Calculated properties

Q: What does HSE06+D3(BJ) give for InPS (C2/m)?
A: The calculated minimum direct band gap is 1.779 eV.

Q: What does HSE06 hybrid DFT give for ZnCsP (P-6m2) (-0.8% uniaxial strain along [1-100])?
A: The calculated minimum direct band gap is 1.472 eV, the mh* (harmonic average over directions) is 0.290 mₑ, the elastic strain energy is 0.503 meV/atom and the tension-positive uniaxial stress is -0.707 GPa.